Simulation summary

monoclinic W3Zr3N4 (100) surface (space group C2), 15.7 Å film / r2SCAN+SOC / density of states within about 0.2 eV of the Fermi level: 0.460 states/eV per atom
cubic InAuMg (110) surface (space group F-43m), 4.5 Å film / DFT-LDA / density of states within about 0.2 eV of the Fermi level: 0.660 states/eV per atom
cubic VK2Br6 (space group Fm-3m) / r²SCAN (remark: doubtful: the run may have ended in a false, metastable or unconverged electronic or spin state) / density of states within about 0.2 eV of the Fermi level: 0.710 states/eV per atom / spin polarisation near the Fermi level: 99.99 %
tetragonal TaMgN2 (space group I4_1/amd) / HSEsol+SOC / density of states within about 0.2 eV of the Fermi level: 0.166 states/eV per atom
Ba8Ca (space group I4/mmm), (100) surface, 19.1 Å film / r2SCAN+rVV10 / density of states within about 0.2 eV of the Fermi level: 1.715 states/eV per atom
monoclinic CuNiPdLa2 (110) surface (space group P2_1/m), 14.1 Å film / r²SCAN / density of states within about 0.2 eV of the Fermi level: 0.700 states/eV per atom
hexagonal Au5Sc (10-10) surface (space group P-62m), 17.3 Å film / HISS / density of states within about 0.2 eV of the Fermi level: 0.364 states/eV per atom
Sc2HfZn6 (space group P6/mmm) / MS-PBEl / density of states within about 0.2 eV of the Fermi level: 0.700 states/eV per atom
rhombohedral AlZr6N (11-20) surface (space group R-3), 8.4 Å film / GGA-PBEsol / density of states within about 0.2 eV of the Fermi level: 1.118 states/eV per atom
monoclinic MnCoS3 (100) surface (space group P2_1/m), 22.6 Å film / r²SCAN / density of states within about 0.2 eV of the Fermi level: 0.308 states/eV per atom / spin polarisation near the Fermi level: 99.83 % / largest spin moment on one atom: 3.734 μB
hexagonal Ga3RhSc3Si2 (10-10) surface (space group P-62m), 22.6 Å film / HSE12 / density of states within about 0.2 eV of the Fermi level: 0.227 states/eV per atom
hexagonal In3Pd2Sc3 (10-10) surface (space group P-62m), 19.2 Å film / GGA-PBEsol / density of states within about 0.2 eV of the Fermi level: 0.715 states/eV per atom
monoclinic MoW4Nb (100) surface (space group C2/m), 7.8 Å film / r2SCAN+SOC / density of states within about 0.2 eV of the Fermi level: 0.768 states/eV per atom
monoclinic Ni4PtFe2 (010) surface (space group Cm), 5.1 Å film / HSE / density of states within about 0.2 eV of the Fermi level: 0.254 states/eV per atom / spin polarisation near the Fermi level: 12.39 % / largest spin moment on one atom: 3.563 μB
Pd3Te2 (space group Cmcm), (100) surface, 7.8 Å film / DFT-LDA (remark: doubtful) / density of states within about 0.2 eV of the Fermi level: 0.523 states/eV per atom
orthorhombic InSc2Mg (110) surface (space group Pmmm), 5.2 Å film / r2SCAN+SOC / density of states within about 0.2 eV of the Fermi level: 1.465 states/eV per atom
hexagonal Pd6Ca2As3 (10-10) surface (space group P-62m), 6.3 Å film / GGA-PBEsol / density of states within about 0.2 eV of the Fermi level: 0.707 states/eV per atom
tetragonal Bi2CoLa4 (100) surface (space group I4/mmm), 9.9 Å film / r²SCAN / density of states within about 0.2 eV of the Fermi level: 0.881 states/eV per atom
MnRuIrGe (space group F-43m), (110) surface, 6.3 Å film / HSE / density of states within about 0.2 eV of the Fermi level: 0.424 states/eV per atom / spin polarisation near the Fermi level: 9.94 % / largest spin moment on one atom: 4.353 μB
AlZn4, slab cut parallel to the (10-11) plane, about 10 Å thick ({733} on the underlying cubic axes), with Li for the outermost Zn / r²SCAN (remark: doubtful) / density of states within about 0.2 eV of the Fermi level: 0.355 states/eV per atom
Pd8Zn3P2 (space group Cmmm), (110) surface, 13.0 Å film / BEEF-vdW / density of states within about 0.2 eV of the Fermi level: 0.300 states/eV per atom
tetragonal NiMoNb2 (110) surface (space group P4/mmm), 9.1 Å film / MS-PBEl (remark: doubtful) / density of states within about 0.2 eV of the Fermi level: 0.864 states/eV per atom
CuAl2-type In2Ag / vdW-DF-cx / density of states within about 0.2 eV of the Fermi level: 0.403 states/eV per atom
tetragonal CrGeO4 (100) surface (space group I4_1md), 9.3 Å film / r2SCAN+rVV10 / density of states within about 0.2 eV of the Fermi level: 0.204 states/eV per atom / spin polarisation near the Fermi level: 100 % / largest spin moment on one atom: 2.261 μB